[r²SCAN] RuCoMnV (F-43m, no. 216): ΔHf = -0.22 eV/atom
[r²SCAN+rVV10] GaSeBr7 (Pc, no. 7): effective mass of holes in a direction inclined at 30° to [101] = 2.3 m_e, hole effective mass along the b axis = 9.4 m_e, effective mass of holes in a direction inclined at 12° to [10−1] = 11 m_e